According to GGA-PBEsol, antipolar orthorhombic (Pbca) Hf0.5Zr0.5O2 doped with 6.25 cat.% Cd, charge-compensated by oxygen vacancies on 3.12% of the O sites (stress-free, Hf15Zr15Cd2O62 SQS supercell, one configuration) (remark: not checked against measurements) has an energy difference from the polar Pca2_1 phase, E − E(Pca2_1) of -16.7 meV per formula unit.